Calculated properties

1. AuGaS2 in C2/m, #12: PBE formation energy -0.2 eV per atom
2. ordered CdS0.75Se0.25 in P3m1, #156: r2SCAN formation energy -0.8 eV per atom